DFT results

Within optB88-vdW//rev-vdW-DF2, SiH₄ on Ni/Si-terminated NiSi(111) with 8.6 preadsorbed CO per nm² (in-plane cell area 1.16 nm²) (remark: the same calculation in rev-vdW-DF2 missed its lab check on clean surfaces; the surface itself rearranges) is found to have an energy of adsorption (negative = exothermic) of -0.37 eV and an adsorption energy relative to that on the clean surface (positive = destabilized) of -0.06 eV.

Within r²SCAN+rVV10, the band of the antisymmetric C-H stretch of CH3 bonded to Si (6 modes per cell) at the reacting site after the step SiMe3(NMe2) → SiMe3* + NMe2* on pristine Cu(111) (in-plane cell area of 0.9 nm²) (remark: the product may have lower forms) is found to have an average length of the bonds undergoing the stretching vibration of 1.095 angstrom and a longitudinal Cartesian force constant between the bonded atoms of 29.7 eV/Å².

Within r²SCAN+rVV10//rev-vdW-DF2, Al(CH3)2 adsorbed on Al-terminated RuAl(100) precovered with 1.9 dmbd per nm² (1.61 nm² cell, dmbd: 2,3-dimethylbutadiene) (remark: the same calculation in rev-vdW-DF2 missed its lab check on clean surfaces; the program warned about an electronic state) is found to have a reaction energy of formation from solid aluminum, gaseous CH₄ and gaseous H₂ of 0.53 eV.

a wurtzite-phase Zn₀.₆₇Mg₀.₃₃O (0001) layer between two grounded Si-terminated NiSi₂ (111) contacts (8 cation planes thick, ordered alloy with zigzag chains of the rarer cation, fluorite-type NiSi2 strained to fit the film, abrupt single-domain model, planes counted from the interface that the polarization points away from) was studied in r²SCAN+rVV10 (remark: not checked against measurements), where its Fermi-level density of states of cation layer 1 equals 0.012 per eV per cation, its Fermi-level density of states of cation layer 2 equals 0.0051 per eV per cation, its Fermi-level density of states of cation layer 3 equals 0.0047 per eV per cation, its Fermi-level density of states of cation layer 4 equals 0.0044 per eV per cation, its Fermi-level density of states of cation layer 5 equals 0.0044 per eV per cation and its Fermi-level density of states of cation layer 6 equals 0.0047 per eV per cation.